Computed values

Ni₃Ge in #194 by r2SCAN meta-GGA -> frequency increase Δω of the highest Raman mode on a linear contraction of 1% 20.6 cm^-1
Mg2Hf3Ge3 in P63/mcm by r2SCAN meta-GGA -> frequency increase Δω of the highest Raman mode on a linear contraction of 1% 13.5 cm^-1
Ru₂Ir₂BeSi₂ in #62 by DFT (PBEsol) -> frequency increase Δω of the highest Raman mode on a linear contraction of 1% 24.1 cm^-1
TiRh2Pt5BeSi in I4mm by r2SCAN meta-GGA -> frequency increase Δω of the highest Raman mode on a linear contraction of 1% 29.2 cm^-1
HfGe in #62 by r2SCAN meta-GGA -> frequency increase Δω of the highest Raman mode on a linear contraction of 1% 13.7 cm^-1
MgSnAs₂ in #115 by r2SCAN+rVV10 -> frequency increase Δω of the highest Raman mode on a linear contraction of 1% 13.5 cm^-1
Ti₅Ge₃ in #193 by r2SCAN meta-GGA -> frequency increase Δω of the highest Raman mode on a linear contraction of 1% 14.6 cm^-1
TcGa₂Sn in #64 by r2SCAN+rVV10 -> frequency increase Δω of the highest Raman mode on a linear contraction of 1% 10.9 cm^-1
V₂Mn₃Ge₃ in #193 by r2SCAN meta-GGA -> frequency increase Δω of the highest Raman mode on a linear contraction of 1% 16.0 cm^-1
Ir₈Pt₈BeSi₇ in #216 by r2SCAN meta-GGA -> frequency increase Δω of the highest Raman mode on a linear contraction of 1% 29.2 cm^-1
MnP-type PtGe by r2SCAN meta-GGA -> frequency increase Δω of the highest Raman mode on a linear contraction of 1% 9.50 cm^-1
TiRu₄BeSi₂ in #141 by r2SCAN meta-GGA -> frequency increase Δω of the highest Raman mode on a linear contraction of 1% 22.5 cm^-1
W5Si3 in I4/mcm by r2SCAN meta-GGA -> frequency increase Δω of the highest Raman mode on a linear contraction of 1% 26.3 cm^-1
tetragonal Nb₅Ge₃ by r2SCAN meta-GGA -> frequency increase Δω of the highest Raman mode on a linear contraction of 1% 16.2 cm^-1